When Si substituting for Nb in NbS (P3m1) (1 in 18) is calculated with TASK, the density of states N(E) averaged over approximately E_F ± 0.4 eV is 0.547 states/eV per atom.

We ran r²SCAN+rVV10 on Fe-site Ni in tetragonal La2FeIn8 (P4/mmm) (substitution level 1/4) (remark: not the ground state; doubtful) and found that its net spin magnetic moment per cell is 7.264 μB.

We ran GGA-PBEsol on tetragonal Fr2VOF5 (100) (I4mm) (slab thickness = 6.3 Å) and found that its electron affinity χ is 4.40 eV.

We ran GGA-PBEsol on the (001) surface of Au6Cu5 (Immm) (11.8 Å film) and found that its density of states N(E) averaged over approximately E_F ± 0.2 eV is 0.286 states/eV per atom.

When the (010) surface of WMo (Amm2) (8.9 Å film) is calculated with GGA-PBEsol (remark: doubtful), the density of states N(E) averaged over approximately E_F ± 0.2 eV is 0.852 states/eV per atom.

When trigonal Pt2NiCu9 (0001) (P-3m1) (slab thickness = 6.3 Å) is calculated with HSE06, the calculated band gap is 0.00 eV.

We ran HISS on monoclinic ordered Cd0.2Zn0.8Se0.4Te0.6 (Cm) and found that its calculated band gap is 2.11 eV.

We ran r²SCAN+SOC on monoclinic ZrTe2 (C2/m) and found that its density of states N(E) averaged over approximately E_F ± 0.4 eV is 0.261 states/eV per atom.